Q: What does r2SCAN meta-GGA give for orthorhombic Al₃Hg₂Sc₆Zn [Cmmm, no. 65]?
A: The average distance from Hg to its 8 nearest neighbors is 2.979 Å.